Relaxed structures from a DFT study of the gas-phase ligand exchange ScH2Br + AlH3 → ScH3 + AlH2Br

They can include metastable forms and fragments. Learned potentials proposed many of the starting structures.

A free molecule (1 Br, 2 H and 1 Sc atoms, singlet), relaxed in ωB97X-D3(BJ):
4
pbc="F F F"
Sc -0.118 -0.045 -0.06
Br 1.935 0.78 0.97
H -0.129 -0.713 -1.734
H -1.689 -0.023 0.825

The reactants' complex (1 Al, 1 Br, 5 H and 1 Sc atoms, singlet), relaxed in ωB97X-D3(BJ):
8
pbc="F F F"
Sc -0.445 -0.286 1.251
Br 1.068 -0.153 3.138
H 0.297 -1.087 -0.385
H -2.124 -0.783 1.62
Al 0.367 0.289 -1.405
H 1.873 0.721 -1.603
H -0.733 0.146 -2.531
H -0.303 1.153 -0.083
